Simulation summary

r²SCAN+rVV10 run on C24H30B2N2O2 [P-1] finished: elastic constant C44 = 5.8 GPa, elastic constant C55 = 8.5 GPa, elastic constant C66 = 7.4 GPa, elastic constant C14 = 1.6 GPa, elastic constant C15 = -4.4 GPa, elastic constant C16 = 0.0 GPa
r²SCAN+U run on CaLaFeWO6 [P1] finished: elastic constant C11 = 236 GPa, elastic constant C12 = 143 GPa, elastic constant C13 = 98.2 GPa, elastic constant C22 = 225 GPa, elastic constant C23 = 109 GPa, elastic constant C33 = 217 GPa